Computed values

According to SevenNet-l3i5 (machine-learned potential), Hf3Mo2CrN6 (space group P3m1, #156) (remark: not the ground state) has an atomic volume of 10.8 A^3/atom.